Calculated properties

r²SCAN gives the (101) facet of Cs$_{2}$GaNH$_{2}$F$_{4}$ (P2$_{1}$, #4) a surface energy of 0.25 J/m2.